| Compound | Space group | Method | Remark | Result |
|---|---|---|---|---|
| Zn₄Se₃SF₄ | P1 | PBEsol | doubtful | hole mass (harmonic mean over directions) 2.109 m_e |
| IrSbSe | Pmn2₁ | r2SCAN | - | hole mass (harmonic mean over directions) 0.366 m_e |
| AuSr₂N | R3m | PBEsol | doubtful | hole mass (harmonic mean over directions) 2.408 m_e |
| LuAcNa₂Se₄ | P2/m | mTASK | - | hole mass (harmonic mean over directions) 0.698 m_e |
| ordered SiSe₀.₅S₁.₅ | P2₁ | rVV10 | - | hole mass (harmonic mean over directions) 2.012 m_e; shear modulus (Hill average) 9.02 GPa; Young's modulus (Hill average) 23.40 GPa; highest zone-centre vibration of the computed cell 560.1 cm⁻¹; energy of mixing from SiS2 and SiSe2 in the P21/c structure 6.308 meV/atom; Poisson's ratio (Hill average) 0.297 |
| Ag₂LiSbS₄ | I4̄ | r2SCAN | - | hole mass (harmonic mean over directions) 0.679 m_e |
| PSeCl | P3m1 | LDA | - | hole mass (harmonic mean over directions) 0.690 m_e; shear modulus (Hill average) 23.67 GPa; Young's modulus (Hill average) 58.87 GPa; elastic constant C11 113.0 GPa; elastic constant C12 30.04 GPa |
| CaInP | P3m1 | N12 | - | hole mass (harmonic mean over directions) 0.305 m_e |
| NbNaS₃ | R3̄ | SOGGA11 | - | hole mass (harmonic mean over directions) 0.943 m_e; shear modulus (Hill average) 15.82 GPa; Young's modulus (Hill average) 41.55 GPa; elastic constant C11 72.79 GPa; elastic constant C12 33.43 GPa |
| CdLi₂GeS₂Se₂ | C2 | HSE06 | doubtful | hole mass (harmonic mean over directions) 0.577 m_e |
| BaKAs | F4̄3m | PBEsol | doubtful | hole mass (harmonic mean over directions) 1.141 m_e |
| AlGaTeS₂ | Cmc2₁ | r2SCAN+D3(BJ) | - | hole mass (harmonic mean over directions) 0.386 m_e; highest zone-centre vibration of the computed cell 369.7 cm⁻¹ |
| Pb₂Rb₂S₃ | C2/m | HISS | - | hole mass (harmonic mean over directions) 0.522 m_e; shear modulus (Hill average) 7.65 GPa; Young's modulus (Hill average) 19.54 GPa; highest zone-centre vibration of the computed cell 274.2 cm⁻¹; Poisson's ratio (Hill average) 0.278; longitudinal speed of sound in a polycrystal 2.285 km/s |
| TiAg₂NaF₇ | Cm | TASK | doubtful | hole mass (harmonic mean over directions) 6.480 m_e |
| GaLuRb₂BrCl₅ | P1 | LDA | - | hole mass (harmonic mean over directions) 0.736 m_e |
| Al₅PAs₃Sb | R3m | r2SCAN | - | hole mass (harmonic mean over directions) 0.294 m_e |